Computed values

| crystal | symmetry | functional | V/N [Å^3/atom] |
|---|---|---|---|
| Ni6Sb2O11 | P-1, triclinic | r²SCAN+U | 10.9 |
| CuFe3O6 | C2 | r2SCAN | 10.6 |